Computed values

Within PBE, a free-standing 2D crystal of HfTeO2 is found to have a formation energy from the elements of -2.02 eV/atom.
B2 CoFe (Pm-3m) (+2% biaxial strain in the (001) plane, other dimensions held) was studied in SevenNet-l3i5 (machine-learned potential), where its strain energy per atom equals 5.396 meV per atom and its avg. in-plane stress (+ = tension) equals 4.335 GPa.
Within r2SCAN, NbVRb2O6 (#225) is found to have an average volume per atom of 12.3 Å³/atom.
SnZrSSe3 (#156) (biaxial ε∥ = +1.2%, (0001) plane) was studied in SevenNet-l3i5+D3(BJ) (machine-learned potential), where its strain energy per atom equals 2.525 meV per atom and its avg. in-plane stress (+ = tension) equals 1.353 GPa.
Within PBE, SrLi4 (#194) is found to have a D(E) averaged from about 0.4 eV below to about 0.4 eV above EF of 0.638 states/eV per atom.
AgAu2N (P4/mmm) was studied in PBEsol (remark: without LO-TO splitting), where its highest optical phonon frequency at Γ equals 512 cm-1.
AlGe2TaO6 (#225) (at 6 gigapascals) was studied in LDA, where its a equals 7.518 Å, its theoretical density equals 7.021 g/cm³, its mean distance to the closest neighbouring atom equals 2.005 Å, its shortest Ge–neighbor distance in the first coordination shell equals 2.659 Å, its maximum first-shell bond length around germanium equals 2.659 Å and its relative change in volume ΔV/V0 equals -2.628 %.
Within PBEsol, NbTaLi2O6 (#148) (+3% [11-20] uniaxial strain) is found to have a strain energy per atom of 6.113 meV per atom and a uniaxial normal stress (compression negative) of 6.471 GPa.